First-principles data

HSE06@PBE gives W3MoSe8 (Pmm2, #25) ([100] axis strained uniaxially by +0.8%) a calculated smallest direct gap of 1.567 eV.
In experiments on unstrained GaN (wurtzite, P63mc), the static permittivity is 9. PBE gives wurtzite GaN (P6_3mc, #186) (in the AlN lattice) a static dielectric constant of 9.4.
As measured, BaBiO3 (C2/m) has a = 4.354 Å (perovskite, pseudo-cubic cell parameter of monoclinic crystal, powder x-ray diffraction, on the paper's own axes). As measured, BaBiO3 (orthorhombic) has a density of 7.88 g/cm³. PBE gives monoclinic BaBiO3 (C2/m, #12) a lattice constant a of 10.74 Å, a lattice constant b of 6.216 Å, a lattice constant c of 6.262 Å, a density of 7.672 g/cm³, a mean distance to the nearest neighbour of 2.287 Å and a β of the conventional cell of 125.3 °.
In the lab, SiO2 (amorphous) shows an electron mass of 0.5 m_e (film, tunnelling effective mass, thermally grown thin oxide, Fowler-Nordheim tunnelling). PBE gives beta-quartz SiO2 (biaxial ε∥ = -1%, (0001) plane) a mean electron effective mass of 0.52 m_e.
rev-vdW-DF2 predicts that SnGe3Se4 (Cm, #8) (+4.5% [001]/[010] shear strain) has an energy relative to the unstrained cell of 7.168 meV/atom and a shear stress of 2.014 GPa.
r2SCAN gives Hf2TiMoSi4 (Pm, #6) a shortest distance from Mo to its first shell of neighbours of 2.629 Å and a longest distance from Mo to its first shell of neighbours of 2.737 Å.
CHGNet 0.3.0 (machine-learned potential) gives PdCoOSe (R3m, #160) a lowest optical phonon at the zone centre (negative if imaginary) of 68.32 cm⁻¹.
PBEsol gives a 2D sheet of MgAl2H8 (+0.5% in-plane biaxial strain) a mean electron effective mass of 0.39 m_e.
MACE-MPA-0 (machine-learned potential) gives W6GaAl (Pm-3) a longitudinal speed of sound in a polycrystal of 5.428 km/s, a transverse speed of sound in a polycrystal of 2.925 km/s and an elastic Debye temperature of 389.6 K.
HSE06@PBE gives GeSiO4 (Ima2, #46) (at 3 gigapascals) a calculated band gap of 5.94 eV.
PBEsol gives Pb3ZrTi2O9 (Cmmm) (remark: doubtful) a mean electron effective mass of 0.69 m_e.
PBE predicts that a 2D sheet of Mg2SiSe6S (+0.75% in-plane biaxial strain) (remark: doubtful: the cells may differ in a second way, such as a distortion that only some of them made, so their differences needn't come from the stated change) has an energy relative to the unstrained cell of 43.99 meV/atom and a mean in-plane stress, positive in tension of 2.622 N/m.
PBE gives HGaO2 (Pnnm, #58) an energy relative to the Pmn21 structure of 12.37 meV/atom.
PBE predicts that Ti2NbTa2C5 (R3m, #160) (biaxial ε∥ = +0.5%, (10-10) plane) has a volume of 10.9 Å³/atom.
PBE+U predicts that Gd3Fe11B4 (P6/mmm, #191) has a volume of 12.6 Å³/atom.
LDA gives Zr3Tl (Pm-3n, #223) a density of states within about 0.2 eV of the Fermi level of 0.955 states/eV per atom.
HSE06 predicts that YScAlN3 (P3m1, #156) ([1-100] axis strained uniaxially by -1.2%) has a calculated smallest direct gap of 2.500 eV.
PBEsol predicts that LiAsCr4O8 (I-4m2) (-0.5% biaxial strain in the (001) plane) has a largest spin moment on one atom of 2.245 μB, an energy relative to the unstrained cell of 0.283 meV/atom and a mean in-plane stress, positive in tension of -0.891 GPa.
PBEsol predicts that Hf2Zr5CN6 (Cm, #8) has a lattice constant a of 14.05 Å, a lattice constant b of 3.218 Å, a lattice constant c of 7.891 Å, a density of 9.129 g/cm³, a mean distance to the nearest neighbour of 2.249 Å and a β of the conventional cell of 112.0 °.
LDA gives NaCl-type SnSb a density of states within about 0.2 eV of the Fermi level of 0.449 states/eV per atom, a mean Fermi velocity of 13.50 10⁵ m/s, a shear modulus (Hill average) of 30.57 GPa, a Young's modulus (Hill average) of 78.94 GPa, an elastic constant C11 of 148.1 GPa and an elastic constant C12 of 20.50 GPa.
MACE-MPA-0 (machine-learned potential) gives CdSnCuO3 (Pmm2, #25) a volume of 18.4 Å³/atom.
r2SCAN predicts that Mg2Zn3O5 (Cm, #8) (-1.5% (001) biaxial strain, out-of-plane dimension fixed) has a mean electron effective mass of 0.28 m_e.
rSCAN gives InGa3Al2N6 (Cm, #8) a hole mass (harmonic mean over directions) of 0.667 m_e.
rev-vdW-DF2 predicts that GeBi2Sb2Te7 (P3m1, #156) (+3% (0001) biaxial strain, out-of-plane dimension fixed) has an energy relative to the unstrained cell of 15.57 meV/atom and a mean in-plane stress, positive in tension of 2.431 GPa.
PBEsol predicts that RbAg3BrICl2 (P4/mmm, #123) has an elastic constant C33 of 38.73 GPa and an elastic constant C44 of 3.51 GPa.
SevenNet-0 (machine-learned potential) predicts that NaAgO (F-43m, #216) (remark: without LO-TO splitting) has a highest zone-center phonon frequency of 235 cm-1.
PET-OMat-S (machine-learned potential) gives Al8P3As5 (Amm2, #38) (remark: without LO-TO splitting) a highest zone-center phonon frequency of 415 cm-1.
PET-OMat-S (machine-learned potential) gives a sheet of Si a mean in-plane Young's modulus of the sheet of 66.30 N/m.
LDA gives Ta2Mo2S5Te3 (Cm) (remark: doubtful: it includes the strain energy of another functional's geometry) a formation energy of -0.80 eV/atom.
GW (G0W0@PBEsol) predicts that ScGaN2 (P-4m2, #115) ([100] axis strained uniaxially by +1.5%) has a calculated band gap of 2.92 eV.
Experimentally, unstrained NiAl (CsCl structure, Pm-3m) has a band gap of 0 eV (metallic, no gap). r2SCAN predicts that NiAl (Pm-3m, #221) (in the PdAl lattice) has a calculated band gap of 0.00 eV.
PBE+D3(BJ) gives LuAgPF (R3m) (at 2 GPa) a calculated band gap of 0.45 eV.